{"formula": "clean InP(110)", "case": "surface P atom (bonded to 3 In, and to O of the adsorbate; 0.1 Å below the adsorbate-free surface's top heavy atom) beside adsorbed atomic O, θ = 0.68 nm⁻²", "xc": "r2SCAN ΔSCF on r2SCAN+rVV10 geometries", "remark": "its lab check passed, but had no case like this", "P 2p3/2 core-level binding energy (CLBE, from the surface's pre-adsorption vacuum level, aligned to one measured peak) [eV]": 134.60, "P 2p3/2 core-level shift with respect to the substrate line [eV]": 1.28, "initial-state term of ΔE_B(P 2p3/2) relative to the substrate line [eV]": 0.86, "screening component of the substrate-referenced phosphorus 2p3/2 binding-energy shift [eV]": 0.42}